crystal, system, method, remark, increase in s-electron count within the atomic sphere relative to the same atom without the defect
amorphous indium-gallium oxide (1:5 In:Ga), "In atom (with a share of the trapped electrons; neighbours O at 2.24, 2.25, 2.27 and 2.28 Å; nearest metal In at 2.95 Å; 5.06 Å from the defect) at interstitial H (charge -1; as a hydroxyl; nearest metals Ga at 2.4 Å, Ga at 2.7 Å, In at 2.7 Å, Ga at 2.8 Å and In at 3.2 Å)", r²SCAN, "a learned potential made the glass; it may ionize in a larger cell; metals trap two of the electrons, and in HSE06 such forms are almost never as stable as charge +1", 0.20
amorphous indium gallium zinc oxide with an atomic ratio of In:Ga:Zn = 2:3:1, "In atom (with a share of the trapped electrons; neighbours O at 2.16, 2.16, 2.26 and 2.54 Å; nearest metal Ga at 2.67 Å; 1.78 Å from the defect) at an O vacancy holding one H (charge -1; as H on metal; the missing O was bonded to 1 In and 2 Ga; nearest metals In at 1.8 Å, Ga at 1.8 Å, Ga at 2.4 Å, Zn at 2.8 Å and In at 2.9 Å)", r²SCAN, "a learned potential made the glass; metals trap two of the electrons, and in HSE06 such forms are almost never as stable as charge +1", 0.15
amorphous indium gallium zinc oxide with an atomic ratio of In:Ga:Zn = 1:1:2, "In atom (with a share of the trapped electrons; neighbours O at 2.23, 2.23 and 2.33 Å; nearest metal Zn at 2.84 Å; 2.91 Å from the defect) at interstitial H (charge -1; as a hydroxyl; nearest metals Ga at 2.3 Å, Ga at 2.4 Å, In at 2.8 Å, In at 2.8 Å and Zn at 2.9 Å)", r²SCAN, "a learned potential made the glass; it may ionize in a larger cell; metals trap two of the electrons, and in HSE06 such forms are almost never as stable as charge +1; includes a lasting rearrangement of the glass", 0.34
amorphous indium gallium zinc oxide with an atomic ratio of In:Ga:Zn = 1:3:6, "Zn atom (with a share of the trapped electrons; neighbours O at 2.02, 2.03 and 2.05 Å; nearest metal Zn at 2.43 Å; 2.4 Å from the defect) at an O vacancy (charge 0; the missing O was bonded to 1 Ga and 3 Zn; nearest metals Zn at 1.5 Å, Ga at 2.2 Å, Zn at 2.4 Å, Zn at 2.6 Å and Ga at 3.1 Å)", r²SCAN, a learned potential made the glass; it may ionize in a larger cell, 0.09
amorphous indium gallium zinc oxide with an atomic ratio of In:Ga:Zn = 1:4:1, "Zn atom (with a share of the trapped electrons; neighbours O at 1.90, 1.96 and 2.10 Å; nearest metal In at 2.61 Å; 3.37 Å from the defect) at interstitial H (charge -1; as a hydroxyl; nearest metals Ga at 2.2 Å, Ga at 2.7 Å, Ga at 2.7 Å, Ga at 2.8 Å and In at 3.0 Å)", r²SCAN, "a learned potential made the glass; metals trap two of the electrons, and in HSE06 such forms are almost never as stable as charge +1; includes a lasting rearrangement of the glass", 0.08
amorphous form of Ga2O3, "Ga atom (with a share of the trapped electrons; neighbours O at 1.91, 2.03, 2.05 and 2.19 Å; nearest metal Ga at 2.51 Å; 1.6 Å from the defect) at an O vacancy (charge 0; the missing O was bonded to 3 Ga; nearest metals Ga at 1.6 Å, Ga at 1.6 Å, Ga at 2.7 Å, Ga at 3.1 Å and Ga at 3.6 Å)", r²SCAN, a learned potential made the glass, 0.12
amorphous indium gallium zinc oxide with an atomic ratio of In:Ga:Zn = 4:1:1, "In atom (with a share of the trapped electrons; neighbours O at 2.20, 2.21, 2.23 and 2.34 Å; nearest metal Ga at 2.82 Å; 4.95 Å from the defect) at an O vacancy holding one H (charge -1; as H on metal; the missing O was bonded to 2 In, 1 Ga and 1 Zn; nearest metals Zn at 2.0 Å, In at 2.2 Å, In at 2.3 Å, Ga at 2.5 Å and Ga at 3.3 Å)", r²SCAN, "a learned potential made the glass; it may ionize in a larger cell; metals trap two of the electrons, and in HSE06 such forms are almost never as stable as charge +1", 0.09
amorphous Ga-Zn oxide (Ga:Zn = 1:1), "Ga atom (with a share of the trapped electrons; neighbours O at 1.88, 1.91 and 2.00 Å; nearest metal Zn at 2.38 Å; 1.34 Å from the defect) at an O vacancy with one H 4.0 Å away (charge -1; as H on metal; the missing O was bonded to 2 Ga and 2 Zn; the metals nearest to the vacant site are Ga at 1.3 Å, Zn at 1.8 Å, Zn at 2.1 Å, Zn at 3.2 Å and Zn at 3.4 Å)", r²SCAN, a learned potential made the glass; metals trap two of the electrons, 0.14
amorphous indium-gallium oxide (3:1 In:Ga), "In atom (with a share of the trapped electrons; neighbours O at 2.12, 2.14, 2.17, 2.23 and 2.24 Å; nearest metal In at 2.95 Å; 2.17 Å from the defect) at an O vacancy with one H 2.6 Å away (charge -1; as H on metal; the missing O was bonded to 3 In; the metals nearest to the vacant site are In at 1.6 Å, In at 2.2 Å, In at 2.5 Å, In at 2.8 Å and Ga at 3.0 Å)", r²SCAN, "a learned potential made the glass; it may ionize in a larger cell; metals trap two of the electrons, and in HSE06 such forms are almost never as stable as charge +1", 0.05
amorphous In-Ga-Zn oxide (In:Ga:Zn = 3:2:1), "In atom (with a share of the trapped electrons; neighbours O at 2.12, 2.18, 2.26 and 2.45 Å; nearest metal Ga at 3.10 Å; 1.76 Å from the defect) at an O vacancy (charge 0; the missing O was bonded to 2 In and 1 Ga; nearest metals In at 1.5 Å, In at 1.8 Å, Ga at 2.2 Å, In at 3.6 Å and Ga at 3.7 Å)", r²SCAN, a learned potential made the glass; the structure isn't a minimum in HSE06, 0.13
amorphous indium gallium zinc oxide with an atomic ratio of In:Ga:Zn = 1:3:2, "In atom (with a share of the trapped electrons; neighbours O at 2.28, 2.30, 2.31 and 2.40 Å; nearest metal Ga at 2.81 Å; 3.18 Å from the defect) at interstitial H (charge -1; as a hydroxyl; nearest metals Zn at 2.7 Å, Ga at 2.7 Å, Ga at 2.9 Å, In at 2.9 Å and Ga at 3.2 Å)", r²SCAN, "a learned potential made the glass; metals trap two of the electrons, and in HSE06 such forms are almost never as stable as charge +1", 0.27
amorphous form of In2O3, "In atom (with a share of the trapped electrons; neighbours O at 2.16, 2.18, 2.21, 2.32 and 2.43 Å; nearest metal In at 2.83 Å; 2.75 Å from the defect) at interstitial H (charge -1; as a hydroxyl; nearest metals In at 2.5 Å, In at 2.6 Å, In at 2.8 Å, In at 2.8 Å and In at 3.0 Å)", r²SCAN, "a learned potential made the glass; it may ionize in a larger cell; metals trap two of the electrons, and in HSE06 such forms are almost never as stable as charge +1; includes a lasting rearrangement of the glass", 0.06
a-InGaZnO4 obtained at a quenching rate of 3 K ps⁻¹, "In atom (with a share of the trapped electrons; neighbours O at 2.07, 2.12 and 2.13 Å; nearest metal In at 2.86 Å; 1.89 Å from the defect) at an O vacancy (charge 0; the missing O was bonded to 2 In and 2 Zn; nearest metals In at 1.9 Å, In at 1.9 Å, Zn at 2.2 Å, Zn at 2.3 Å and Ga at 3.4 Å)", r²SCAN, a learned potential made the glass, 0.11
amorphous In-Zn oxide (In:Zn = 2:1), "In atom (with a share of the trapped electrons; neighbours O at 2.07, 2.16, 2.26, 2.37 and 2.39 Å; nearest metal In at 2.94 Å; 6.71 Å from the defect) at an O vacancy holding one H (charge -1; as H on metal; the missing O was bonded to 3 In and 1 Zn; nearest metals In at 1.8 Å, In at 2.3 Å, Zn at 2.7 Å, In at 3.7 Å and In at 3.8 Å)", r²SCAN, "a learned potential made the glass; it may ionize in a larger cell; metals trap two of the electrons, and in HSE06 such forms are almost never as stable as charge +1", 0.05
amorphous gallium-zinc oxide (2:1 Ga:Zn), "Zn atom (with a share of the trapped electrons; neighbours O at 1.95, 1.96 and 2.04 Å; nearest metal Ga at 2.33 Å; 3.9 Å from the defect) at interstitial H (charge -1; as a hydroxyl; nearest metals Zn at 2.3 Å, Ga at 2.4 Å, Zn at 2.9 Å, Ga at 2.9 Å and Ga at 3.1 Å)", r²SCAN, a learned potential made the glass; metals trap two of the electrons; includes a lasting rearrangement of the glass, 0.08
amorphous indium gallium zinc oxide with an atomic ratio of In:Ga:Zn = 5:1:6, "Zn atom (with a share of the trapped electrons; neighbours O at 2.08, 2.11 and 2.17 Å; nearest metal Zn at 2.60 Å; 1.56 Å from the defect) at an O vacancy (charge 0; the missing O was bonded to 4 Zn; nearest metals Zn at 1.6 Å, Zn at 1.6 Å, Zn at 1.7 Å, Zn at 2.1 Å and Ga at 3.5 Å)", r²SCAN, a learned potential made the glass, 0.06